First-principles data

[r²SCAN] GeRuY [I4/mmm]: perceptual lightness L* = 78, CIELAB a* (+ red, − green) = -4, CIE b* = -4, C* value in CIELAB color space = 5
[r²SCAN+rVV10] C10H8CdCl2I2N2 [P21/c]: NN H–C separation = 1.08 Å, NN N–C separation = 1.34 Å, shortest C–C bond length = 1.39 Å, NN C–Cl separation = 1.73 Å, NN N–Cd separation = 2.44 Å, NN H–I separation = 2.80 Å
[r²SCAN] CoNi2Sn4 [C2/m]: average QTAIM charge of Co = -0.41 e, average QTAIM charge of Ni = -0.40 e, average QTAIM charge of Sn = 0.30 e
[r²SCAN+U shifted to the HSE06 gap] F6Ge2Mn [C2/c]: threshold energy for direct absorption of 1 per micrometer = 5.25 eV, calculated optical absorption onset relative to Eg = 0.13 eV, threshold energy for direct absorption of 10 per micrometer = 5.45 eV, α_direct at λ = 589 nm = 0.00 per μm, ideal solar cell efficiency for a 0.5 μm thick absorber with direct absorption only = 0.0 %